DFT results

1. orthorhombic AuMgSrSi2 in F222: DFT-PBEsol density of states N(E) averaged over approximately EF ± 0.4 eV 0.234 states/eV per atom
2. cubic Pb2Pt in Fm-3m: DFT-r2SCAN average volume per atom 25.7 Å^3/atom
3. orthorhombic InPd2Gd in Immm: DFT-PBEsol lattice parameter a 4.751 Å, b lattice parameter 4.752 Å, length of lattice vector c 6.751 Å, density 10.57 g/cm³, mean NN distance 2.913 Å, average bond length from Pd to its 8 closest atoms 2.914 Å
4. monoclinic ordered HgSe0.6Te0.4 in C2/m: PET-OMAD-S (machine-learned potential) VRH shear modulus G 21.58 GPa, polycrystalline Young's modulus (Hill) 57.26 GPa, Hill-averaged Poisson ratio 0.327, speed of sound (longitudinal, polycrystalline) 2.877 km/s, isotropic aggregate VS 1.459 km/s, Debye temperature from elastic wave velocities 167.7 K
5. cubic In2Ni6N in Fm-3m: PET-OMAD-S (machine-learned potential) (remark: without LO-TO splitting) maximum zone-center phonon frequency (no LO-TO splitting) 573 1/cm
6. tetragonal RhCaN in P4/mmm: DFT-r2SCAN average volume per atom 16.1 Å^3/atom
7. monoclinic SnK2SeTe in P2_1/m: DFT-r2SCAN average volume per atom 39.4 Å^3/atom
8. trigonal TiHf2GeC4 in P3m1, in the unit cell of Hf2TiSiC4: DFT-HSE06 calculated lowest direct band-gap energy E_dir 1.857 eV